First-principles data

HSE06 hybrid DFT gives CsSrCo2Br8 [P-1] a theoretical smallest valence-to-conduction band separation at the same k-point of 1.01 eV. r2SCAN meta-GGA gives CsH3 [Cmcm] an E_f of -0.11 eV atom⁻¹. r2SCAN+rVV10 gives C28H36N12 [No. 2] a C–H nearest-neighbor distance of 1.08 Å, a C–N nearest-neighbor distance of 1.33 Å and a first-neighbor distance r(N–N) of 1.33 Å. r2SCAN meta-GGA predicts that La3Ni2Ga4 [No. 12] has a Ni-site V_zz of -2.09 ×10²¹ V/m², a η of the EFG at Ni of 0.86, a Ni NQCC (absolute value) of 8.19 MHz and a highest ν_NQR(Ni) of 4.57 MHz.